At the a dielectric-dependent hybrid+SOC level, the SrTiO₃/BaTiO₃ heterojunction, strained to KNbO₃ (001) shows a VBO (first layer − the second layer) of -0.0219 eV, a calculated E_g(first layer) of 3.36 eV and a calculated E_g(second layer) of 3.18 eV. In the lab, the interface of SrTiO3 with BaTiO3 shows a valence band offset of 0 eV (in size).
At the r²SCAN+rVV10 with HSE06 band edges level, K₂Pt(111) on a CdZnTe₂(100) [zincblende (110)] substrate, fit 2 shows a VBO (film − the substrate) of 0.920 eV and a CBO (film − the substrate) of 1.22 eV.